Simulation summary

crystal; space group; case; theory; result
MoN; P63/mmc, hexagonal; Fe-on-Mo substitution (site 2 of 2), 1/16 substitution; PBEsol+SOC; "DOS within ~0.4 eV of E_F 0.423 states/eV per atom; total spin moment per cell 3.539 μB; highest spin moment of any atom 2.899 μB; largest absolute orbital contribution to an atom's magnetic moment 0.042 μB"
A15 Ta3Sn; -; Ir-on-Sn substitution, 1/8 substitution; r²SCAN; DOS within ~0.4 eV of E_F 0.878 states/eV per atom
HfCu2; I4/mmm, tetragonal; Nb-on-Hf substitution, 1/9 substitution; AM05; DOS within ~0.4 eV of E_F 0.467 states/eV per atom
La2Rh3CuAl4; P-4m2; -; r²SCAN; DOS within ~0.4 eV of E_F 0.689 states/eV per atom
Pd2NiAu3Sn6; C2/m; -; r²SCAN; DOS within ~0.4 eV of E_F 0.372 states/eV per atom
Sc6Ir5Pt; Cmmm, orthorhombic; neutral Sc monovacancy (next to 7 Ir, 1 Pt and 6 Sc), cell size N_atoms = 36; PBEsol; DOS within ~0.4 eV of E_F 0.330 states/eV per atom
BaIrIn4; Pmma, orthorhombic; -; r²SCAN; DOS within ~0.4 eV of E_F 0.352 states/eV per atom
TaWSi4; C2/m, monoclinic; Bi-on-Si substitution (next to 5 Si, 4 Ta and 1 W), 1/24 substitution; TM; DOS within ~0.4 eV of E_F 0.245 states/eV per atom